Simulation summary

PET-OMATPES, in a cluster expansion on structures that the potential relaxed and DFT didn't run on FeSeS (space group P2₁/c, No. 14), pair: S Se finished: critical temperature for disordering predicted by a machine-learned interatomic potential's cluster expansion = 352 K, onset temperature of the fully disordered phase (ML-potential cluster expansion) = 364 K, proportion of antisites at 1000 K predicted by a cluster expansion of machine learning interatomic potential energies = 50 %, ordering energy ΔE_ord (CE trained on ML potential energies) = 15 meV/atom
PET-OMATPES, in a cluster expansion on structures that the potential relaxed and DFT didn't run on Fe₂NiPd (space group P4/mmm, No. 123), pair: Fe Ni finished: critical temperature for disordering predicted by a machine-learned interatomic potential's cluster expansion = 1239 K, onset temperature of the fully disordered phase (ML-potential cluster expansion) = 1260 K, proportion of antisites at 1000 K predicted by a cluster expansion of machine learning interatomic potential energies = 7.1 %, ordering energy ΔE_ord (CE trained on ML potential energies) = 51 meV/atom
PET-OMATPES, in a cluster expansion on structures that the potential relaxed and DFT didn't run on Ca₂TiReO₆ (space group P2₁/c, No. 14), pair: Re Ti finished: critical temperature for disordering predicted by a machine-learned interatomic potential's cluster expansion = 1357 K, onset temperature of the fully disordered phase (ML-potential cluster expansion) = 1383 K, proportion of antisites at 1000 K predicted by a cluster expansion of machine learning interatomic potential energies = 4.4 %, ordering energy ΔE_ord (CE trained on ML potential energies) = 16 meV/atom
PET-MAD, in a cluster expansion on structures that the potential relaxed and DFT didn't run on defect chalcopyrite ZnAl₂Te₄, pair: Al Zn finished: critical temperature for disordering predicted by a machine-learned interatomic potential's cluster expansion = 605 K, onset temperature of the fully disordered phase (ML-potential cluster expansion) = 749 K, proportion of antisites at 1000 K predicted by a cluster expansion of machine learning interatomic potential energies = 61.4 %, ordering energy ΔE_ord (CE trained on ML potential energies) = 21 meV/atom
PET-OMATPES, in a cluster expansion on structures that the potential relaxed and DFT didn't run on epsilon-Fe₃Ge finished: critical temperature for disordering predicted by a machine-learned interatomic potential's cluster expansion = 1747 K, onset temperature of the fully disordered phase (ML-potential cluster expansion) = 1848 K, proportion of antisites at 1000 K predicted by a cluster expansion of machine learning interatomic potential energies = 0.0 %, ordering energy ΔE_ord (CE trained on ML potential energies) = 121 meV/atom
PET-MAD, in a cluster expansion on structures that the potential relaxed and DFT didn't run on RuSeS (space group P2₁3, No. 198), pair: S Se finished: critical temperature for disordering predicted by a machine-learned interatomic potential's cluster expansion = 336 K, onset temperature of the fully disordered phase (ML-potential cluster expansion) = 351 K, proportion of antisites at 1000 K predicted by a cluster expansion of machine learning interatomic potential energies = 50 %, ordering energy ΔE_ord (CE trained on ML potential energies) = 15 meV/atom
PET-OMATPES, in a cluster expansion on structures that the potential relaxed and DFT didn't run on Cu3Mn4ThO12 (space group Im-3), pair: Cu Mn finished: critical temperature for disordering predicted by a machine-learned interatomic potential's cluster expansion = 2730 K, proportion of antisites at 1000 K predicted by a cluster expansion of machine learning interatomic potential energies = 1.6 %, ordering energy ΔE_ord (CE trained on ML potential energies) = 59 meV/atom
PET-OMATPES, in a cluster expansion on structures that the potential relaxed and DFT didn't run on Ba2NbMoO6 (space group Fm-3m), pair: Mo Nb finished: critical temperature for disordering predicted by a machine-learned interatomic potential's cluster expansion = 1215 K, onset temperature of the fully disordered phase (ML-potential cluster expansion) = 1329 K, proportion of antisites at 1000 K predicted by a cluster expansion of machine learning interatomic potential energies = 6.1 %, ordering energy ΔE_ord (CE trained on ML potential energies) = 15 meV/atom
PET-MAD, in a cluster expansion on structures that the potential relaxed and DFT didn't run on KRe₃O₂N₄ (space group Amm2, No. 38), pair: N O finished: critical temperature for disordering predicted by a machine-learned interatomic potential's cluster expansion = 603 K, onset temperature of the fully disordered phase (ML-potential cluster expansion) = 629 K, proportion of antisites at 1000 K predicted by a cluster expansion of machine learning interatomic potential energies = 66.7 %, ordering energy ΔE_ord (CE trained on ML potential energies) = 34 meV/atom
PET-MAD, in a cluster expansion on structures that the potential relaxed and DFT didn't run on LiLuPtIn (space group F-43m), pair: In Lu (remark: or higher) finished: critical temperature for disordering predicted by a machine-learned interatomic potential's cluster expansion = 4000 K, onset temperature of the fully disordered phase (ML-potential cluster expansion) = 4000 K
PET-OMATPES, in a cluster expansion on structures that the potential relaxed and DFT didn't run on Ta₄FeP (space group I422, No. 97), pair: Fe P finished: critical temperature for disordering predicted by a machine-learned interatomic potential's cluster expansion = 1537 K, onset temperature of the fully disordered phase (ML-potential cluster expansion) = 1722 K, proportion of antisites at 1000 K predicted by a cluster expansion of machine learning interatomic potential energies = 0.3 %, ordering energy ΔE_ord (CE trained on ML potential energies) = 63 meV/atom
PET-MAD, in a cluster expansion on structures that the potential relaxed and DFT didn't run on Y₂AlSi₂ (space group Immm, No. 71), pair: Al Si (remark: or higher) finished: critical temperature for disordering predicted by a machine-learned interatomic potential's cluster expansion = 4000 K, onset temperature of the fully disordered phase (ML-potential cluster expansion) = 4000 K